Computed values

Crystal & Symmetry & System & Theory & Remark & Result \\
\hline
HF adsorbed on β-Si3N4(0001) with 6.0 NH2 and 6.0 NH per nm² & - & coverage 0.67 per nm², intact & r2SCAN+rVV10 & - & surface deformation energy 0.24 eV; energy cost of distorting the adsorbate from its free geometry to its adsorbed geometry 0.25 eV; interaction energy between the distorted adsorbate and distorted surface -1.29 eV; nonlocal dispersion component of E$_{ads}$ -0.06 eV; adsorption ΔZPE 0.06 eV; highest harmonic wavenumber of the adsorbate 2173 cm-1 \\
Hf-doped In$_{2}$O$_{3}$ (Ia-3, 6.25% of In sites substituted, 1.9×10²¹ cm⁻³) & - & ordered array of neutral impurities, 6 nearest-neighbor O, pure host's r2SCAN lattice, local symmetry 2, spin-orbit coupling neglected & LAK on r2SCAN geometries & the same calculation in HSE06 missed its lab check; another form is close in energy, and other methods may prefer it & calculated Δ(E$_{C}$ − E$_{V}$) of the pristine host with the same density n of jellium-compensated electrons -0.014 eV; blue shift of the absorption edge of the undoped host at the same electron concentration in jellium 1.671 eV; optical mass of the pristine host at the same free-electron density with compensating jellium 0.462 m_0; intraband plasma frequency of the pure host at equal electron doping with a homogeneous neutralizing background 2.39 eV \\
Nb2Se & C2/m & r2SCAN structure, axes b < c < a & LAK + Boltzmann transport with a constant mean free path & the same calculation in r2SCAN missed its lab check & 1/(e·abs(mean R$_{H}$)) at 295 K 0.965 ×10²² cm⁻³; Hall mobility μ$_{H}$ at 295 K per nanometer of mean free path 2.51 cm² V⁻¹ s⁻¹ \\
IGZO & #10 & Sn-N pair (SnIn–NO), ordered cation sublattice, most stable configuration taken separately for each charge state & HSE06 & the pair may not be bound; the supercell may bias an open shell's anisotropy; not checked against measurements & lowest principal elastic dipole moment at charge +1 and E$_{F}$ = E$_{v}$ (positive sign: defect expands the lattice) -2.1 eV; second-largest principal value of the elastic dipole tensor P$_{ij}$ at q = +1 with the Fermi level at the valence band edge (positive sign for expansion) 0.6 eV; maximum eigenvalue of the elastic dipole tensor P$_{ij}$ for q = +1 and E$_{F}$ = E$_{VBM}$ (positive = expansive) 7.3 eV \\
cubic boron arsenide & - & H interstitial (H$_{i}$), charge -1, atom: As with 3 B at 2.06 Å, 4.0 Å from the defect & HSE06 ΔSCF on r2SCAN geometries & such values missed their lab check & ΔE$_{B}$(As 3d) relative to the perfect crystal -1.69 eV \\
HCl on fluorinated rutile SnO$_{2}$(110) (4.7 terminal F and 4.7 bridging F per nm²) & - & associative (non-dissociative) adsorption at 0.78 nm⁻² & RPA+rSE@PBEsol//r2SCAN+rVV10 & not checked against measurements; probably bound too strongly, as single excitations are large; depends on the slab's thickness & E$_{ad}$ (negative values indicate attraction to the surface) -0.35 eV \\
gaseous VI3 & - & name: vanadium triiodide & r2SCAN-D4//ωB97X-D3(BJ) & not checked against measurements & vertical ionisation energy (VIE) 7.99 eV; adiabatic ionisation potential (AIP) 8.05 eV; adiabatic electron affinity EA_ad 3.09 eV \\
gaseous Ir(SiH3)(cod) & - & cod: 1,5-cyclooctadiene & ωB97X-D3(BJ) & - & dipole moment 4.33 D \\
fluorinated α-Al2O3(0001), with 15.3 F per nm² & - & reaction Al* + 3 F* + 3 Zn(C2H5)2(g) → Al vacancy + Al(C2H5)3(g) + 3 ZnF(C2H5)(g) at a top Al atom (originally bonded to 3 O and 3 F), 1.37 nm² cell & ωB97M-V//r2SCAN+rVV10 & r2SCAN+rVV10 missed its lab check on which materials etch & overall reaction energy per atom removed 6.96 eV \\
removal of one hydrogen atom from an isolated GaH$_{2}$Br molecule to leave GaHBr & - & - & CCSD(T)//ωB97X-D3(BJ) & not checked against measurements & bond cleavage energy at 0 K 3.33 eV \\
cobalt & #194 & uniaxial tension along [2$\bar{1}$$\bar{1}$0] superimposed on a constant hydrostatic pressure of 4 GPa, other stress components relaxed, stress and strain relative to the hydrostatic state & PBEsol & - & tensile stress (true) at 1% extension 3.11 GPa; tensile stress (true) at 2.5% extension 7.15 GPa; tensile stress (true) at 5% extension 11.9 GPa; tensile stress (true) at 6.2% extension 13.3 GPa; tensile stress (true) at 7.5% extension 14.2 GPa; tensile stress (true) at 8.4% extension 14.3 GPa \\
amorphous In-Ga-Zn oxide (In:Ga:Zn = 1:2:1) & - & H atom (neighbours Zn at 1.72 Å (which has 4 O); nearest O at 2.29 and 2.31 Å) with the most spin in its sphere at interstitial H (charge 0; as H on metal; nearest metals Zn at 1.7 Å, Ga at 2.3 Å, Ga at 2.6 Å, Ga at 2.9 Å and Ga at 3.0 Å) & r2SCAN & a learned potential made the glass; this form is never the stable one in HSE06 & ¹H a$_{iso}$ 1021 MHz; smallest-magnitude principal value of the ¹H hyperfine tensor 1020 MHz; intermediate-magnitude principal value of the ¹H hyperfine tensor 1021 MHz; ¹H A-tensor principal value (largest by absolute value) 1023 MHz \\
amorphous In-Ga-Zn oxide (In:Ga:Zn = 3:2:1) & - & Zn atom (bonded to 4 O and 1 H; to 5 O without the defect; 1.93 Å from the defect) at an O vacancy holding one H (charge +1; as H on metal; the missing O was bonded to 2 In and 1 Zn; nearest metals In at 1.9 Å, Zn at 2.3 Å, In at 2.6 Å, Ga at 2.9 Å and Ga at 3.3 Å) & LAK on r2SCAN geometries & such values missed their lab check; a learned potential made the glass; includes a lasting rearrangement of the glass & zinc-67 quadrupolar coupling C_Q 23.7 MHz \\
isolated neutral Cd–Ba diatomic system & - & lowest electronic state found, classical scattering, repulsive part of the potential, vs. center-of-mass energy & scalar-relativistic r2SCAN & not checked against measurements & momentum-transport cross section for collisions at 100 eV 5.66 Å²; momentum-transport cross section for collisions at 300 eV 3.62 Å²; momentum-transport cross section for collisions at 1000 eV 2.08 Å²; momentum-transport cross section for collisions at 3000 eV 1.12 Å² \\
decomposition of CH$_{2}$NH$_{2}$* into CH$_{2}$NH* and H* over the Mo/Si-terminated (110) facet of MoSi$_{2}$ in its tetragonal phase & - & - & r2SCAN+rVV10//rev-vdW-DF2 & not checked against measurements & energy change of the surface reaction, each species adsorbed on its own -0.51 eV \\
O interstitial in amorphous In-Ga-Zn-O (In:Ga:Zn = 1:3:6) & - & at a site where it rests at charge 0 as a peroxide ion, with O bonded to Zn at 1.97 Å, In at 2.19 Å, and O bonded to Ga at 1.86 Å, Zn at 2.13 Å, Zn at 2.23 Å & HSE06 & a learned potential made the glass; not checked against measurements, and a related check on crystals missed; one site in one model & (0/2-) level relative to the valence band maximum 1.38 eV \\
SiCl$_{4}$ on the clean TiO$_{2}$-terminated tetragonal SrTiO$_{3}$(001) surface & - & associative (non-dissociative) adsorption at 0.83 nm⁻² & r2SCAN+rVV10 & the real surface's reconstruction is left out; at best metastable, as a reacted form is lower in r2SCAN+rVV10 & surface deformation energy 1.91 eV; energy cost of distorting the adsorbate from its free geometry to its adsorbed geometry 3.60 eV; interaction energy between the distorted adsorbate and distorted surface -7.65 eV; nonlocal dispersion component of E$_{ads}$ -0.46 eV; adsorption ΔZPE 0.03 eV; highest harmonic wavenumber of the adsorbate 909 cm-1 \\
near-interfacial germanium vacancy in a SiO$_{2}$/Si$_{0.75}$Ge$_{0.25}$ heterostructure ((001) orientation, Si$_{0.75}$Ge$_{0.25}$ strained to match Si) & - & 7.7 Å into Si$_{0.75}$Ge$_{0.25}$ from interface 1, local environment 1 Ge + 3 Si & TASK & one site in one model; not converged with the cell's size; the same calculation in HSE06 missed its lab check & Hubbard U of the defect level, U_eff, with q = 0 as the middle charge state 0.39 eV; Hubbard U of the defect level, U_eff, with q = -1 as the middle charge state 0.30 eV \\
α-cristobalite SiO2(101) with 4.9 Si-CH3 per nm² & - & O atom (bonded to C and Si of the surface) of reacted atomic O (turned into CH3O (with CH3 from the slab, on Si)), coverage 0.61 per nm² & PBEsol ΔSCF on r2SCAN+rVV10 geometries & its lab check passed, but had no case like this; other products may be lower & binding energy E$_{b}$ of the oxygen 1s level with respect to the vacuum level of the surface without adsorbates (calibrated to one measured line) 537.34 eV; XPS chemical shift of O 1s from the substrate component 0.54 eV \\
near-interface Si dangling bond backed by three N, Si$_{3}$N$_{4}$ on the polar faces of Al$_{0.25}$Ga$_{0.75}$N & - & 5.1 Å into the amorphous Si3N4 from interface 2, the N face, (000-1), of Al0.25Ga0.75N against Si3N4, total charge 0, reaction: Si• + H2 → Si-H + H & HSE06 + transition-state theory with a kT/h prefactor & one path at one site in one model; not checked against measurements & lg(k$_{f}$/s⁻¹), ZPE-corrected, at 125 °C 8.9; lg(k$_{f}$/s⁻¹), ZPE-corrected, at 400 °C 10.8 \\
first transition state in the aqueous cleavage of the Ge-Ge bond of Ge(GeH3)3-GeH3 (a cluster model of germanium) by OH⁻ & - & 3 further explicit waters, etchant at 1 mol/L, direct path with no adduct; at this point: Ge-O forms, Ge-Ge breaks and H transfer & ωB97M-V/SMD//B3LYP-D4 & - & WBI(Ge–Ge_leaving) 0.59; partial charge on the central Ge from IAO population analysis 0.23 e; IAO partial charge of the leaving germanium atom -0.10 e; forming-bond Ge–O Wiberg index 0.36 \\
Cl⁻ formation from gaseous CH$_{2}$ClI by electron-induced ion-pair dissociation, leaving CH$_{2}$I⁺ & - & - & ωB97M-V//ωB97X-D3(BJ) & not checked against measurements & thermodynamic energy threshold E$_{thr}$ at 0 K 8.16 eV \\
gas-phase dissociative electron attachment e⁻ + Htfac → CH3C(O)CHCCF3 + OH⁻ & - & parent molecule: trifluoroacetylacetone (enol) & r2SCAN-D4//ωB97X-D3(BJ) & not checked against measurements & thermodynamic energy threshold E$_{thr}$ at 0 K 3.42 eV \\
organosilicate glass (SiCOH) with CH3/Si = 1/3 (Si$_{30}$C$_{10}$O$_{55}$H$_{30}$ model) & - & reaction Si-O + HCl → Si-Cl + H-O of one molecule with one Si-O bond, single 1.62 Å bond picked for low TS energy, attacked Si 4-fold coordinated by O, leaving O 2-fold coordinated by Si, bond angle at that O 122° & r2SCAN+rVV10 & the glass is a bond-switching model & zero-point vibrational energy correction for the pre-reactive complex with respect to the separated molecule and glass 0.05 eV; transition-state ΔZPE with respect to the free molecule and the bare glass 0.04 eV; ZPE-corrected minus uncorrected reaction energy (both measured from the free gas and the empty glass) 0.12 eV \\
silicon & #227 & cleavage fracture on (110) planes, fracture between adjacent planes of atoms initially 1.92 Å apart & r2SCAN+rVV10 on r2SCAN geometries & not checked against measurements & work of cleavage into two relaxed (1×1) surfaces 3.73 J/m^2; unrelaxed work of separation (both surfaces combined) 4.17 J/m^2; critical stress σ$_{c}$ for rigid cleavage, estimated at the r²SCAN peak-stress opening 26.1 GPa \\
the gas-phase dissociation GaMe2(OiPr)⁺ → GaMe2⁺ + OiPr & - & - & ωB97M-V//ωB97X-D3(BJ) & not checked against measurements & 0 K dissociation energy 1.40 eV \\
amorphous indium gallium zinc oxide with an atomic ratio of In:Ga:Zn = 1:3:2 & - & O atom (bonded to 2 In and 1 Ga; 2.75 Å from the defect) at an O vacancy holding one H (charge -1; as H on metal; the missing O was bonded to 2 In and 1 Ga; nearest metals In at 1.4 Å, In at 1.8 Å, Ga at 2.3 Å, Zn at 3.4 Å and Zn at 3.4 Å) & r2SCAN & such values missed their lab check; a learned potential made the glass; metals trap two of the electrons, and in HSE06 such forms are almost never as stable as charge +1 & C_Q (e²qQ/h) of ¹⁷O 3.50 MHz; η (EFG) 0.89 \\
Si(nPr)Cl3 adsorbed on W(110), with half a layer of O in threefold hollows (2×1) & - & coverage 0.88 per nm², reacted: split into SiC3H7Cl2 (on O) and Cl (on W), 1 Si-Cl bond opened & rev-vdW-DF2 & not checked against measurements; other products may be lower & reactive adsorption energy relative to the gas-phase molecule (negative = exothermic) -1.61 eV \\
Mn on Mo's site in free-standing monolayer 2H-MoTe2 & - & - & HSE06 & such sites, shapes and spins missed their lab check & nearest-neighbor distance of the Mn atom (to Te) in the -2 charge state 2.68 Å; atomic charge of Mn by Bader partitioning, total charge -2 0.82 e \\
titanium nitride & #225 & (111) biaxial tension, equal in-plane strains, zero out-of-plane normal stress & r2SCAN & past the first instability in r2SCAN & tension-positive in-plane direct stress along [1$\bar{1}$0] at the highest stress reached 56.9 GPa; in-plane normal stress perpendicular to [1$\bar{1}$0] at maximum stress (tension positive) 56.9 GPa; shortest Ti–N bond length at peak stress among bonds present in the unstrained crystal 2.31 Å; longest Ti-N distance at maximum stress among pairs that are neighbours in the undeformed lattice 2.31 Å \\
wurtzite aluminum nitride & - & Cl on the N site (ClN), charge -1, spin 1/2, about Cs symmetry, nucleus: Al with 4 N at 1.87 to 1.90 Å, 5.22 Å from the atom with the most spin, mean of 2 alike & r2SCAN on HSE06 geometries & the sign means little, as η is near 1 & quadrupole coupling constant C$_{Q}$(²⁷Al) -2.40 MHz \\
gas-phase dissociation GePhCl3 → GePhCl2 + Cl & - & - & B2GP-PLYP-D3(BJ)//ωB97X-D3(BJ) & not checked against measurements & bond cleavage energy at 0 K 3.96 eV \\